We ran optB86b-vdW on orthorhombic lanthanum nickel oxide (LaNiO3) (Imma, orthorhombic) and found that its density of states within about 0.2 eV of the Fermi level is 0.334 states/eV per atom.